DFT results

HSE06 predicts that Sn_Hf in zircon-type hafnium(IV) silicate (ground-state structure at each charge state q) (remark: not checked against measurements) has a change in formation energy at a hydrostatic volume change of -1.5% (charge -2, Fermi level at the valence band top) of 408 meV, a change in formation energy at a hydrostatic volume change of +1.5% (charge -2, Fermi level at the valence band top) of -411 meV, a change in formation energy at -2% biaxial strain in the (001) plane (charge -2, Fermi level at the valence band top) of 710 meV, a change in formation energy at +2% biaxial strain in the (001) plane (charge -2, Fermi level at the valence band top) of -698 meV, a change in formation energy at -1% strain under uniaxial stress along [100] in the most favourable orientation (charge -2, Fermi level at the valence band top) of 165 meV and a change in formation energy at +1% strain under uniaxial stress along [100] in the most favourable orientation (charge -2, Fermi level at the valence band top) of -168 meV.

HSE06 predicts that the O_i-H_i complex in zinc-blende Si0.5Ge0.5 (ordered alloy, lowest-energy configuration for each charge state) (remark: not checked against measurements) has a change in formation energy at a hydrostatic volume change of -1.5% (charge +1, Fermi level at the valence band top) of 134 meV, a change in formation energy at a hydrostatic volume change of +1.5% (charge +1, Fermi level at the valence band top) of -130 meV, a change in formation energy at -2% biaxial strain in the (001) plane in the most favourable orientation (charge +1, Fermi level at the valence band top) of 313 meV, a change in formation energy at +2% biaxial strain in the (001) plane in the most favourable orientation (charge +1, Fermi level at the valence band top) of -68 meV, a change in formation energy at -1% strain under uniaxial stress along [110] in the most favourable orientation (charge +1, Fermi level at the valence band top) of 74 meV and a change in formation energy at +1% strain under uniaxial stress along [110] in the most favourable orientation (charge +1, Fermi level at the valence band top) of -65 meV.

HSE06 gives the O_i-Ge_Ga complex in beta-gallia (ground-state structure at each charge state q) (remark: the pair may not be bound; the supercell may bias an open shell's anisotropy; not checked against measurements) a change in formation energy at a hydrostatic volume change of -1.5% (charge +2, Fermi level at the valence band top) of 155 meV, a change in formation energy at a hydrostatic volume change of +1.5% (charge +2, Fermi level at the valence band top) of -154 meV, a change in formation energy at -2% biaxial strain in the (001) plane (charge +2, Fermi level at the valence band top) of 295 meV, a change in formation energy at +2% biaxial strain in the (001) plane (charge +2, Fermi level at the valence band top) of -66 meV, a change in formation energy at -1% strain under uniaxial stress along [100] (charge +2, Fermi level at the valence band top) of 17 meV and a change in formation energy at +1% strain under uniaxial stress along [100] (charge +2, Fermi level at the valence band top) of -16 meV.

HSE06 predicts that Be on Si's site in 3C-SiC (F-43m) (in its lowest form at each charge) (remark: not checked against measurements) has a change in formation energy at a hydrostatic volume change of -1.5% (charge -2, Fermi level at the valence band top) of -10 meV, a change in formation energy at a hydrostatic volume change of +1.5% (charge -2, Fermi level at the valence band top) of 4 meV, a change in formation energy at -2% biaxial strain in the (001) plane in the most favourable orientation (charge -2, Fermi level at the valence band top) of -208 meV, a change in formation energy at +2% biaxial strain in the (001) plane in the most favourable orientation (charge -2, Fermi level at the valence band top) of -309 meV, a change in formation energy at -1% strain under uniaxial stress along [110] in the most favourable orientation (charge -2, Fermi level at the valence band top) of -145 meV and a change in formation energy at +1% strain under uniaxial stress along [110] in the most favourable orientation (charge -2, Fermi level at the valence band top) of -80 meV.

PBEsol gives Li on Ru's site in hcp Ru (P63/mmc) (remark: this method missed its lab check) a change in formation energy at a hydrostatic volume change of -1.5% of -49 meV, a change in formation energy at a hydrostatic volume change of +1.5% of 35 meV, a change in formation energy at -2% biaxial strain in the (001) plane of -172 meV, a change in formation energy at +2% biaxial strain in the (001) plane of 71 meV, a change in formation energy at -1% strain under uniaxial stress along [100] of -30 meV and a change in formation energy at +1% strain under uniaxial stress along [100] of 16 meV.

HSE06 predicts that N_S in sphalerite (zinc(II) sulfide) (ground-state structure at each charge state q) (remark: not checked against measurements) has a change in formation energy at a hydrostatic volume change of -1.5% (charge 0) of -60 meV, a change in formation energy at a hydrostatic volume change of +1.5% (charge 0) of 51 meV, a change in formation energy at -2% biaxial strain in the (001) plane in the most favourable orientation (charge 0) of -75 meV, a change in formation energy at +2% biaxial strain in the (001) plane in the most favourable orientation (charge 0) of 49 meV, a change in formation energy at -1% strain under uniaxial stress along [110] in the most favourable orientation (charge 0) of -25 meV and a change in formation energy at +1% strain under uniaxial stress along [110] in the most favourable orientation (charge 0) of 2 meV.

HSE06 gives the B_Si-B_Si complex in low quartz (silicon(IV) oxide) (ground-state structure at each charge state q) (remark: the supercell may bias an open shell's anisotropy; not checked against measurements) a change in formation energy at a hydrostatic volume change of -1.5% (charge -1, Fermi level at the valence band top) of -86 meV, a change in formation energy at a hydrostatic volume change of +1.5% (charge -1, Fermi level at the valence band top) of 80 meV, a change in formation energy at -2% biaxial strain in the (001) plane (charge -1, Fermi level at the valence band top) of -185 meV, a change in formation energy at +2% biaxial strain in the (001) plane (charge -1, Fermi level at the valence band top) of 154 meV, a change in formation energy at -1% strain under uniaxial stress along [100] in the most favourable orientation (charge -1, Fermi level at the valence band top) of -55 meV and a change in formation energy at +1% strain under uniaxial stress along [100] in the most favourable orientation (charge -1, Fermi level at the valence band top) of 18 meV.

HSE06 predicts that N on O's site next to Si on Hf's site in monoclinic HfO2 (P21/c) (in its lowest form at each charge) (remark: the supercell may bias an open shell's anisotropy; a charge isn't stable at this strain; not checked against measurements) has a change in formation energy at a hydrostatic volume change of -1.5% (charge +2, Fermi level at the valence band top) of 29 meV, a change in formation energy at +2% biaxial strain in the (001) plane (charge +2, Fermi level at the valence band top) of -51 meV and a change in formation energy at +1% strain under uniaxial stress along [100] (charge +2, Fermi level at the valence band top) of 55 meV.